α-cristobalite SiO<sub>2</sub> (101) with a trimethylsiloxy grafting density of 2.4 nm⁻² and a surface OH density of 2.4 nm⁻², surface Si atom (bonded to O and 2 C, and to Si of the adsorbate; 1.4 Å below the adsorbate-free surface's top heavy atom) beside reacted SiH2 (turned into CH5Si (with CH3 from the slab, on Si)), coverage 0.61 per nm²
functional: HSE06 ΔSCF on r2SCAN+rVV10 geometries
remark: its lab check passed, but had no case like this; one of several forms of this termination; other products may be lower
E<sub>B</sub>(Si 2p3/2) (adsorbate-free surface E<sub>vac</sub> = 0, calibrated to one experimental line): 105.51 eV
Si 2p3/2 binding energy shift relative to the substrate peak: -2.36 eV

hexagonal La2O3 [P-3m1], N on O's site next to Y on La's site, charge -1, on the O site with 6 La at 2.73 Å
functional: r2SCAN meta-GGA
Bader effective charge of an individual La atom at a distance of 4.1 Å from the defect center: 2.05 e
Bader effective charge of an individual O atom at a distance of 4.3 Å from the defect center: -1.37 e
Bader effective charge of an individual La atom at a distance of 4.3 Å from the defect center: 2.08 e
Bader effective charge of an individual O atom at a distance of 5.1 Å from the defect center: -1.37 e

CdTe [F-43m], Cd-site Na at the 30° Te-core Shockley partial, Burgers vector 1/6⟨112⟩, line along ⟨110⟩, glide plane (111), lowest core structure found, one defect per 18.5 Å of line
functional: r2SCAN meta-GGA
remark: this method missed its lab check in Si; the core shifts or is rebuilt, so it depends on the defects' spacing; includes the potential of a charged line, which depends on the cell
E<sub>bind</sub> to the dislocation, positive when bound, E<sub>F</sub> at 57% of E<sub>g</sub> from the valence band maximum, q<sub>core</sub> = +1 and q<sub>bulk</sub> = -1: 0.35 eV
defect–dislocation interaction energy at defect charge q = -1, with attraction counted as positive: 0.03 eV

amorphous In-Ga-Zn oxide (In:Ga:Zn = 1:1:4), O atom (bonded to 1 In and 3 Zn; 2.86 Å from the defect) at an O vacancy holding one H (charge +1; as H on metal; the missing O was bonded to 1 In and 3 Zn; nearest metals Zn at 1.8 Å, Zn at 1.8 Å, Zn at 2.0 Å, In at 2.4 Å and Ga at 3.6 Å)
functional: r2SCAN meta-GGA
remark: not checked against measurements; a learned potential made the glass; without the cell's charged background, about 0.2 eV higher per unit of positive charge; with the core hole its sign may differ
initial-state O 1s binding energy relative to the average for oxygen in the defect-free film: 0.29 eV
initial-state O 1s core-level binding energy shift relative to the same atom in the defect-free structure: 0.13 eV

CHCHNH<sub>2</sub>* → CHCHNH* + H* on the Ni/Si-terminated NiSi(010) surface (lattice parameters b < a < c)
functional: rev-vdW-DF2
remark: this method missed its lab check
forward barrier E<sub>a</sub>,fwd, referenced to the adsorbed reactant: 0.60 eV

Al<sub>4</sub>Sb<sub>3</sub>As [P-43m], W<sub>i</sub> center, an ordered alloy
functional: HSE06 hybrid DFT
remark: a lower state may be missing; this method missed its lab check on levels
emission linewidth at room temperature for hole capture by the 0 charge state: 0.19 eV

H-terminated Ge(110) except at the reaction site, reaction CH3* + H* → CH4(g) (recombinative desorption) at two top atoms that face each other across a trough (Ge-CH3 and Sn-H), 1.36 nm² cell
functional: HSE06-D3(BJ)//r2SCAN+rVV10
remark: r2SCAN+rVV10 missed its lab check on barriers
activation barrier from the start of the path: 2.24 eV
reverse reaction barrier relative to the adsorbed product state: 1.36 eV

amorphous In-Ga-Zn oxide (In:Ga:Zn = 1:4:1), Ga atom (bonded to 4 O; 3.66 Å from the defect) at an O vacancy (charge 0; the missing O was bonded to 2 Ga and 1 Zn; nearest metals Ga at 1.6 Å, Zn at 1.7 Å, Ga at 2.2 Å, Ga at 2.6 Å and In at 3.3 Å)
functional: r2SCAN meta-GGA
remark: such values missed their lab check; a learned potential made the glass
⁷¹Ga QCC (C_Q): 11.3 MHz
electric field gradient asymmetry parameter: 0.85

amorphous In-Zn mixed oxide with a molar In-to-Zn ratio of 1:3, In atom (with a share of the trapped electrons; neighbours O at 2.12, 2.15, 2.17 and 2.33 Å; nearest metal In at 2.86 Å; 2.04 Å from the defect) at an O vacancy (charge 0; the missing O was bonded to 3 In and 1 Zn; nearest metals In at 1.8 Å, In at 2.0 Å, Zn at 2.5 Å, In at 2.7 Å and In at 3.5 Å)
functional: r2SCAN ΔSCF
remark: not checked against measurements; a learned potential made the glass; it may ionize in a larger cell
In 3d core-level binding energy shift relative to the In average in the defect-free film: -0.21 eV

reaction MoH2Cp2* + O* → MoH2(Cp)* + cyclo[CH(O)CHCHCHCH]* on Mo(110) precovered with 11.4 O per nm², 1.75 nm² cell
functional: RPBE//rev-vdW-DF2
remark: an adsorbate's ring lies on the surface, and has nearly left its metal; the layer rearranges into a lower form than its reference; the layer has a lower arrangement that the search missed; the barrier may be far too high, as the path may not begin at the reactant's lowest pose; the barrier may be too low, as DFT didn't follow the whole path; DFT didn't follow the whole path
activation barrier from reactants adsorbed at infinite separation: 1.82 eV

zinc-blende GaSb [F-43m], O on Sb's site, net spin 0 μB at charge +1 and 1 μB at charge 0
functional: r2SCAN meta-GGA
remark: one charge is never the lowest (negative U); such values missed their lab check
E(q = +1, R<sub>eq</sub> of q = 0) − E(q = +1, R<sub>eq</sub> of q = +1): 0.29 eV
S<sub>HR</sub> in charge state +1, from the geometry of charge state 0: 29
effective phonon energy ħΩ in charge state +1, along the +1/0 configuration coordinate: 10 meV
E(q = 0, R<sub>eq</sub> of q = +1) − E(q = 0, R<sub>eq</sub> of q = 0): 0.16 eV
S<sub>HR</sub> in charge state 0, from the geometry of charge state +1: 16
effective phonon energy ħΩ in charge state 0, along the +1/0 configuration coordinate: 9 meV

aqueous-phase hydrolysis of the Si-O linkage by H<sub>3</sub>O⁺ in the Si(OSiH<sub>3</sub>)<sub>2</sub>(CH<sub>3</sub>)-OSiH<sub>3</sub> cluster representing a low-κ organosilicate dielectric, 3 further explicit waters, etchant at 1 mol/L, an alternative to the lowest path found, associative path
functional: LC-ωPBE-D3(BJ)/SMD//B3LYP-D4
remark: this method missed its lab check; probably too high, as the hydronium must stay beside the bond
effective activation Gibbs energy at 25 °C (maximum rise above the lowest preceding minimum, reactants included): 98.0 kJ mol⁻¹

CF<sub>2</sub> on Ge(100)(2×1) with a single SH and a single H on each dimer, the SH groups aligned on one side of the row, coverage 0.78 per nm², intact
functional: r2SCAN+rVV10
remark: at best metastable, as a reacted form is lower in r2SCAN+rVV10
E<sub>def</sub>(surface): 0.03 eV
adsorbate contribution to the deformation energy: 0.00 eV
ΔE<sub>int</sub> of the deformed adsorbate and slab: -0.29 eV
E<sub>c</sub>^nl contribution to E<sub>ads</sub>: -0.11 eV
ΔZPVE upon adsorption: 0.03 eV
harmonic wavenumber of the highest-frequency adsorbate mode: 1178 cm^-1

bare W(110) surface, one impact of a neutral 50 eV Ar atom, incident at 55° from the normal, on a line that passes 1.26 Å from W at the top and 1.01 Å from W at the top, slab at 0 K, depths below the host's highest atom, negative above it
functional: r2SCAN molecular dynamics
remark: one trajectory, not a mean
projectile depth position (t = 0.8 fs): -4.09 Å
projectile depth position (t = 5 fs): -3.72 Å
projectile depth position (t = 9.2 fs): -3.34 Å
projectile depth position (t = 13.4 fs): -2.97 Å
projectile depth position (t = 17.6 fs): -2.60 Å
projectile depth position (t = 21.8 fs): -2.23 Å

Zn guest atoms at the symmetric (11-21)[1-100] tilt boundary of hcp Ru, substituting for Ru, 4.77 solute atoms per nm²
functional: r2SCAN meta-GGA
remark: the solute changed the boundary's structure
d<sub>min</sub>(Zn-Ru): 2.47 Å
Bader-analysis charge state of the zinc solute (negative = electrons gained): 0.33 e
normal expansion relative to the clean grain boundary: -0.04 Å

2 F added to a regular As-As bond near the interface of Al<sub>2</sub>O<sub>3</sub> on the As-terminated (001) face of In<sub>0.5</sub>Ga<sub>0.5</sub>As, 1.2 Å into the In0.5Ga0.5As from interface 1, the upper As-terminated (001) face of In0.5Ga0.5As against Al2O3
functional: HISS
remark: one site in one model; one charge is only metastable; the passivant doesn't stay bonded at the defect; the defect moves or rebonds away from this site; includes a wider rearrangement of the stack; the same calculation in HSE06 missed its lab check
thermodynamic charge transition level ε(+2/0) referenced to the In<sub>0.5</sub>Ga<sub>0.5</sub>As valence band maximum: -0.19 eV
thermodynamic charge transition level ε(+1/0) referenced to the In<sub>0.5</sub>Ga<sub>0.5</sub>As valence band maximum: -1.06 eV
thermodynamic charge transition level ε(0/-1) referenced to the In<sub>0.5</sub>Ga<sub>0.5</sub>As valence band maximum: 1.19 eV
thermodynamic charge transition level ε(0/-2) referenced to the In<sub>0.5</sub>Ga<sub>0.5</sub>As valence band maximum: 0.86 eV

HfCp2(NH)Cl2 adsorbed on Hf/N-terminated HfN(100)
functional: rev-vdW-DF2
shortest adsorbate-surface Hf-Hf bond length: 3.66 Å
shortest C-Hf distance (adsorbate C, surface Hf): 2.77 Å
shortest Cl-Hf distance (adsorbate Cl, surface Hf): 2.57 Å
shortest N-Hf distance (adsorbate N, surface Hf): 2.17 Å
maximum Hf-C bond length within the adsorbate: 2.57 Å
longest C-C bond length in the adsorbate: 1.44 Å

HfO<sub>2</sub> [Pca2<sub>1</sub>], F<sub>O</sub>–Si<sub>Hf</sub> center, charge 0, spin 1/2, on the O site with 3 Hf at a mean 2.10 Å, about C1 symmetry
functional: PBEsol on HSE06 geometries
remark: this charge is never the stable one; the electron may be partly the host's own
net unpaired spin on all fluorine atoms combined: 0.04 electrons
net unpaired spin on all hafnium atoms combined: 0.07 electrons
net unpaired spin on all oxygen atoms combined: 0.33 electrons
net unpaired spin on all silicon atoms combined: 0.56 electrons

OH-terminated α-Al<sub>2</sub>O<sub>3</sub>(0001) with 15.3 bridging OH nm⁻², band of the symmetric Al-O stretch of OH bonded to two Al (one mode per cell) at the reacting site after the step O-H* + (O)2HfCl2* → (O)3HfCl* + HCl (earlier: HfCl4 binds at O-H and loses Cl as HCl, then the grafted group loses Cl as HCl to another O-H), 1.4 nm² cell
functional: r2SCAN+rVV10
remark: the product may have lower forms; less sure, as it couples to atoms that were held
fraction of the band's vibrational character from the assigned motion: 44 %

amorphous Ga<sub>2</sub>O<sub>3</sub>, O atom (bonded to 3 Ga; 2.77 Å from the defect) at an O vacancy with one H 3.0 Å away (charge -1; as H on metal; the missing O was bonded to 3 Ga; the metals nearest to the vacant site are Ga at 1.0 Å, Ga at 1.8 Å, Ga at 2.5 Å, Ga at 3.0 Å and Ga at 3.2 Å)
functional: LAK on r2SCAN geometries
remark: such values missed their lab check; a learned potential made the glass; metals trap two of the electrons; includes a lasting rearrangement of the glass
electric quadrupole coupling constant C_Q of the O-17 nucleus: 4.39 MHz

(0001)-oriented 4H-SiC with all top-layer Si atoms capped 1:1 by H, Cl atom (in ClF, which has no bond to the surface; bonded to F) of reacted ClF3 (split into ClF (with no bond to the surface) and 2 × F (on Si)), coverage 1.02 per nm²
functional: HSE06 ΔSCF on r2SCAN+rVV10 geometries
remark: not checked against measurements; other products may be lower; less sure, as electrons probably drifted into a level that the hole pulls down; a charge-transfer final state, so the main line may lie higher
Cl 2p3/2 BE shift from Cl with 3 bonded F neighbors in ClF<sub>3</sub> vapor: -7.86 eV

thermal ALD process for Mo<sub>2</sub>N with a MoO<sub>2</sub>Cl<sub>2</sub> dose, then a N<sub>2</sub>H<sub>4</sub> dose, on Mo/N-terminated β-Mo<sub>2</sub>N(001), doses: 10 Pa for 2 s then 100 Pa for 10 s, with 5 s purges
functional: a mean-field microkinetic model on r2SCAN+rVV10//rev-vdW-DF2 (worse than guessing on published processes)
remark: this model missed its lab check; the model lacks some of a nitride's states, so a lack of growth may be false; saturation is unsure, as dense layers rebuild the surface; no growth of Mo2N; that may be false, as this functional puts deposition too far uphill
net growth per cycle (GPC) of Mo at 100 °C: 0.00 atoms/nm²
net growth per cycle (GPC) of N at 100 °C: 0.00 atoms/nm²
net growth per cycle (GPC) of Mo at 200 °C: 0.00 atoms/nm²
net growth per cycle (GPC) of N at 200 °C: 0.00 atoms/nm²
net growth per cycle (GPC) of Mo at 300 °C: 0.00 atoms/nm²
net growth per cycle (GPC) of N at 300 °C: 0.00 atoms/nm²

pristine Rh(111), ordered monolayer of the amine C12H27N (R-NH2 → RNH2*, R = dodecyl), 5.36 molecules per nm², 1 per cell
functional: rev-vdW-DF2
remark: this kind of calculation missed its lab check
d<sub>SAM</sub> (top uncoated-surface atom to top adsorbate atom, excl. H): 17.3 Å

metathesis reaction HfHI<sub>3</sub> + SiH<sub>4</sub> → HfH<sub>2</sub>I<sub>2</sub> + SiH<sub>3</sub>I in the gas phase
functional: PW6B95-D3(BJ)//ωB97X-D3(BJ)
remark: not checked against measurements; the saddle lies below the separated products
Δ‡H at 298 K (singlet PES, referenced to separated reactants): 72.0 kJ mol⁻¹

amorphous In-Ga-Zn oxide (In:Ga:Zn = 1:1:2), Zn atom (bonded to 4 O; 3.52 Å from the defect) at an O vacancy (charge 0; the missing O was bonded to 1 In, 1 Ga and 2 Zn; nearest metals Zn at 1.8 Å, In at 1.9 Å, Zn at 1.9 Å, Ga at 2.5 Å and Zn at 3.4 Å)
functional: r2SCAN meta-GGA
remark: not checked against measurements; a learned potential made the glass; with the core hole its sign may differ
initial-state Zn 1s binding energy relative to the average for zinc in the defect-free film: -0.10 eV
initial-state Zn 1s core-level binding energy shift relative to the same atom in the defect-free structure: 0.06 eV

SiO<sub>2</sub> on strained Si<sub>0.5</sub>Ge<sub>0.5</sub>(001), lattice-matched in-plane to Si, Si dangling bond (backed by two Si and one Ge, a centre of the Pb family) with N in place of the Si near the interface, 0.9 Å into the Si0.5Ge0.5 from interface 1
functional: r2SCAN meta-GGA
remark: one site in one model; one charge is only metastable; the same calculation in HSE06 missed its lab check
thermodynamic charge transition level ε(0/-1) referenced to the Si<sub>0.5</sub>Ge<sub>0.5</sub> valence band maximum: 1.02 eV
thermodynamic charge transition level ε(0/-2) referenced to the Si<sub>0.5</sub>Ge<sub>0.5</sub> valence band maximum: 0.88 eV
thermodynamic charge transition level ε(-1/-2) referenced to the Si<sub>0.5</sub>Ge<sub>0.5</sub> valence band maximum: 0.73 eV

Co [Fm-3m], step edge parallel to [011] between (100) terraces, unreconstructed, one layer high, from the vicinal (3 -1 1) surface with terraces 3.7 Å wide
functional: DFT (PBEsol)
remark: such dipoles came out smaller than the few measured ones
step dipole moment per repeat unit (positive when it reduces the work function): 0.061 D

isolated Sn(ads) at step B (triangular microfacet) of Hf(0001)
functional: transition-state theory on RPBE with PBEsol's prefactor
remark: the same calculation in r2SCAN+rVV10 missed its lab check on barriers; the program warned about an electronic state
step-down hop rate per path at 25 °C: 0.0019 s⁻¹
step-down hop rate per path at 100 °C: 1.8 s⁻¹
step-down hop rate per path at 250 °C: 4300 s⁻¹
step-down hop rate per path at 400 °C: 330000 s⁻¹

Ga dangling bond with three N back-bonds plus an added F atom near the interface between Si<sub>3</sub>N<sub>4</sub> and GaN(1-100), 0.6 Å into the GaN from interface 1
functional: HISS
remark: one site in one model; a metastable level in HSE06; a lower structure may be missing; the passivant also bonds to other atoms; the carrier is trapped on other atoms nearby; the same calculation in HSE06 missed its lab check
thermodynamic charge transition level ε(+1/0) referenced to the GaN valence band maximum: 1.39 eV

monoclinic ZrO<sub>2</sub> [P2<sub>1</sub>/c], C<sub>O</sub>–La<sub>Zr</sub> center, charge -1, on the O site with 4 Zr at 2.15 to 2.27 Å, atom: C with 1 O at 1.54 Å, 3 Zr at 2.10 to 2.37 Å and 1 La at 2.48 Å, part of the defect
functional: r2SCAN ΔSCF
remark: such values missed their lab check
initial-state component of the C 1s XPS chemical shift, referenced to the carbon interstitial in the +4 charge state: -8.25 eV

gas-phase dissociative ionization e⁻ + YCl3(NCMe) → YCl3 + MeCN⁺ + 2 e⁻, NCMe: acetonitrile
functional: CCSD(T)//ωB97X-D3(BJ)
remark: not checked against measurements
minimum energy thermochemically required for the reaction at 0 K: 13.51 eV

a-La<sub>2</sub>Si<sub>2</sub>O<sub>7</sub>, reaction Si-O + NH3 → Si-NH2 + H-O of one molecule with one Si-O bond, lowest found in a search over such bonds
functional: rev-vdW-DF2 on r2SCAN+rVV10 geometries
remark: barely checked against measurements; a learned potential made the glass; probably about 0.2 eV too low, to judge by coupled cluster on molecules; the search is unsure in glasses with a metal; includes a lasting rearrangement of the glass
E(TS) − E(free molecule) − E(empty glass): 0.50 eV